Computed values

tetragonal CoHf₄P (space group P4/mcc), (001) face, top layer 4 Hf, then CoP and, on the other side, top layer CoP, then 4 Hf / DFT (r2SCAN) / mean E_surf 2.03 J m⁻² / average isotropic surface stress (positive = tensile) 1.0 N/m
tetragonal Zn₂GeSiP₄ (space group I4̄), (001) face, top layer half a plane of P, then ZnSi and, on the other side, top layer half a plane of P, then ZnGe / DFT (r2SCAN) / mean E_surf 1.13 J m⁻² / position of filled surface states above the valence band edge 0.16 eV / offset of the empty surface band minimum below the bulk CBM 0.50 eV / average isotropic surface stress (positive = tensile) 1.2 N/m
MgAlON (space group Pca21), (110) surface, ending in AlN over AlN and, on the other side, ending in MgO over AlN / DFT (r2SCAN) / mean E_surf 1.99 J m⁻² / position of filled surface states above the valence band edge 0.26 eV / offset of the empty surface band minimum below the bulk CBM 0.57 eV / average isotropic surface stress (positive = tensile) -0.3 N/m
Y2Rh2In3 (space group C2/m), (001) surface, ending in half a plane of In over In and, on the other side, ending in half a plane of In over Y / DFT (r2SCAN) / mean E_surf 1.21 J m⁻² / average isotropic surface stress (positive = tensile) 1.2 N/m
Ga2SnTe (space group I-42d), (101) surface, ending in Ga over Te and, on the other side, ending in Te over Ga / r2SCAN+rVV10 / mean E_surf 0.72 J m⁻² / average isotropic surface stress (positive = tensile) 1.1 N/m
Ti2ZnC (space group P63/mmc), (10-11) surface, ending in Ti over C and, on the other side, ending in Zn over Ti and C / DFT (r2SCAN) / mean E_surf 1.92 J m⁻² / average isotropic surface stress (positive = tensile) 0.7 N/m
Ba4P2O (space group I4/mmm), (101) surface, ending in BaO over Ba and, on the other side, ending in Ba over P / r2SCAN+rVV10 / mean E_surf 0.53 J m⁻² / average isotropic surface stress (positive = tensile) 0.6 N/m
orthorhombic In₂Au₄Pd (space group Cmmm), (110) face, top layer Au, then AuIn and, on the other side, top layer AuIn, then PdAu / DFT (r2SCAN) / mean E_surf 0.90 J m⁻² / average isotropic surface stress (positive = tensile) 1.0 N/m
rhombohedral Hg₅Te₄Se (space group R3m), (101̄1) face, top layer Hg, then Se and, on the other side, top layer Te, then Hg, Te, Hg, Te, Hg and Te / r2SCAN+rVV10 / mean E_surf 0.32 J m⁻² / average isotropic surface stress (positive = tensile) 0.2 N/m
tetragonal InZn₂Ca₅ (space group I4/mcm), (001) face, top layer CaZn₂, then 2 Ca and, on the other side, top layer 2 Ca, then In / DFT (r2SCAN) / mean E_surf 0.70 J m⁻² / average isotropic surface stress (positive = tensile) 0.6 N/m
tetragonal Pd₄La₂P₃ (space group I4̄m2), (101) face, top layer half a plane of La, then Pd, La and P and, on the other side, top layer half a plane of La, then Pd / DFT (r2SCAN) / mean E_surf 1.37 J m⁻² / average isotropic surface stress (positive = tensile) 0.7 N/m
Mg7NiO8 (space group P4/mmm), (001) surface, ending in Mg2O2 over MgNiO2 and, on the other side, ending in Mg2O2 over Mg2O2 and MgNiO2 / r2SCAN+U / mean E_surf 1.07 J m⁻² / offset of the empty surface band minimum below the bulk CBM 0.17 eV / average isotropic surface stress (positive = tensile) 3.4 N/m
quadruple perovskite Mn₄Cu₃CaO₁₂, (100) face, top layer 2 O, then 2 O and 4 Mn and, on the other side, top layer CaCu₃O₄, then 2 O / DFT (r2SCAN) / mean E_surf 1.51 J m⁻² / position of filled surface states above the valence band edge 0.23 eV / average isotropic surface stress (positive = tensile) 0.1 N/m
tetragonal La₂PS (space group P4/mmm), (001) face, top layer LaS, then LaP and, on the other side, top layer LaP, then LaS / r2SCAN+rVV10 / mean E_surf 0.86 J m⁻² / average isotropic surface stress (positive = tensile) 1.2 N/m
monoclinic In₄Cu₂Ba₁₄N₇ (space group P2/m), (001) face, top layer 2 In, then In and, on the other side, top layer 2 Ba, then N / r2SCAN+rVV10 / mean E_surf 0.61 J m⁻² / average isotropic surface stress (positive = tensile) -0.2 N/m
half-Heusler PtMgSb (space group F4̄3m), (111) face, top layer Sb, then Pt and, on the other side, top layer Mg, then Pt / DFT (r2SCAN) / mean E_surf 0.90 J m⁻² / average isotropic surface stress (positive = tensile) -0.7 N/m